DFT results

According to DFT (PBEsol), orthorhombic Zr<sub>3</sub>GeO<sub>8</sub> in Cmmm has a unit-cell edge length a of 6.702 Å, a lattice constant b of 6.722 Å and a unit-cell edge length c of 6.328 Å.

According to MEAM (force field), tetragonal FeCo<sub>2</sub>Ni<sub>2</sub> in I4/mmm has a cell volume per atom of 11.2 A^3/atom.